Within DD-PBE0 on HSE06 geometries, Ga on N's site in wurtzite GaN (P63mc) (charge -1, spin 1/2, about Cs symmetry, nucleus: Ga with 3 N at 1.93 to 1.96 Å and 1 Ga at 2.26 Å, 2.26 Å from the atom with the most spin) (remark: the isotropic part lacks core polarization) is found to have an isotropic ⁶⁹Ga hyperfine coupling a of 655 MHz and an axial ⁶⁹Ga hyperfine coupling b (A∥ = a + 2b) of 59.6 MHz.

Within DD-PBE0 on HSE06 geometries, the (v_Zn–Ga_Zn) defect complex in InGaZnO₄ (indium gallium zinc oxide) (P2/m, No. 10) (Ga and Zn ordered in rows, charge 0, spin 1/2, about Cs symmetry, nucleus: Ga with 5 O at 1.88 to 2.05 Å, part of the defect, 4.85 Å from the atom with the most spin) (remark: this charge is never the stable one; the isotropic part lacks core polarization) is found to have an isotropic ⁶⁹Ga hyperfine coupling a of -1.90 MHz and an axial ⁶⁹Ga hyperfine coupling b (A∥ = a + 2b) of 0.18 MHz.

A v_O center in beta-Ga₂O₃ (charge +1, spin 1/2, on the O site with 3 Ga at a mean 1.91 Å, about Cs symmetry, nucleus: Ga with 5 O at 1.90 to 2.03 Å, 3.49 Å from the atom with the most spin, mean of 2 alike) was studied in DD-PBE0 on HSE06 geometries (remark: this charge is never the stable one; the isotropic part lacks core polarization), where its isotropic ⁶⁹Ga hyperfine coupling a equals 85.6 MHz and its axial ⁶⁹Ga hyperfine coupling b (A∥ = a + 2b) equals 7.48 MHz.